First-principles data

Q: What does PBEsol+DMFT give for VCr2Fe6 [Immm]?
A: The largest lasting moment of a d shell in the paramagnet is 1.809 μB and the largest instantaneous moment of a d shell is 2.353 μB.

Q: What does DFT-PBEsol give for HfNb2VN4 [P3m1]?
A: The elastic constant C33 is 649.8 GPa, the elastic constant C44 is 154.9 GPa, the Poisson's ratio (Hill average) is 0.257, the longitudinal speed of sound in a polycrystal is 7.659 km/s, the transverse speed of sound in a polycrystal is 4.380 km/s and the elastic Debye temperature is 668.7 K.

Task: estimate the DFT-HSE06 result for the (100) surface of CdSn4Se5 [I4/m] (9.3 Å film).
Answer: calculated band gap 1.0 eV

Q: What does HSE12 give for the (110) surface of CoCr2Te4 [C2/m] (11.2 Å film)?
A: The work function is 5.3 eV.